Calculations on the P dopant occupying void site 2, surrounded by 1 Ti and 4 Si atoms, in the film of amorphous-Ti₀.₅₀Si₀.₅₀-on-Si contact sample 1 with HSE06 + spin-orbit coupling yield a segregation energy relative to the bulk of -0.77 eV and a Φ_Bn shift of 0.106 eV.
Calculations on B for Si in plane 4 (site 4, with 4 Si as neighbours) at a contact of amorphous Ti0.50Si0.50 on Si, sample 14 with r2SCAN (VASP, relaxed) yield a segregation energy relative to the bulk of -0.52 eV, a Φ_Bn shift of 0.521 eV and a volume change on adding the dopant of -10.9 Å^3.
Calculations on the P_Si point defect in layer 1 of Si₀.₅Ge₀.₅/a-Ti₀.₅₀(Si,Ge)0.50 interface sample 4 (site 1, coordination environment: 2 Ti, 1 Ge, 3 Si) with r2SCAN (our DFT code, unrelaxed, k points: 4) yield a segregation energy relative to the bulk of -0.67 eV and a Φ_Bn shift of -0.099 eV.
Calculations on the B_Si defect coordinated to 2 Ge and 2 Si at site 1 in plane 1 of Si₀.₅Ge₀.₅/a-Ti₀.₃₃(Si,Ge)0.67 junction sample 2 with r2SCAN (our DFT code, on VASP's structure, k points: 4) yield a segregation energy relative to the bulk of 0.15 eV and a Φ_Bn shift of 0.215 eV.